SrHf4N6 (Cmcm) by DD-r2SCANH with spin-orbit coupling -> smallest vertical gap relative to the band gap E$_{g}$, both from DD-r2SCANH 0.00 eV
LiGaSnSe$_{4}$ (I$\bar{4}$) by DD-r2SCANH with spin-orbit coupling -> smallest vertical gap relative to the band gap E$_{g}$, both from DD-r2SCANH 0.00 eV
Ti$_{2}$SnO$_{6}$ (P4$_{2}$/mnm) by DD-r2SCANH with spin-orbit coupling -> smallest vertical gap relative to the band gap E$_{g}$, both from DD-r2SCANH 0.00 eV
argutite (GeO$_{2}$) by DD-r2SCANH with spin-orbit coupling -> smallest vertical gap relative to the band gap E$_{g}$, both from DD-r2SCANH 0.00 eV
Ga$_{2}$Si$_{2}$O$_{7}$ (P2$_{1}$/c) by DD-r2SCANH with spin-orbit coupling -> smallest vertical gap relative to the band gap E$_{g}$, both from DD-r2SCANH 0.04 eV
LiZn2AlSe4 (I-42m) by DD-r2SCANH with spin-orbit coupling -> smallest vertical gap relative to the band gap E$_{g}$, both from DD-r2SCANH 0.00 eV
Cs$_{2}$HgO$_{2}$ (I4/mmm) by DD-r2SCANH with spin-orbit coupling -> smallest vertical gap relative to the band gap E$_{g}$, both from DD-r2SCANH 0.08 eV
Ag2HgSiSe4 (I-4) by DD-r2SCANH with spin-orbit coupling -> smallest vertical gap relative to the band gap E$_{g}$, both from DD-r2SCANH 0.02 eV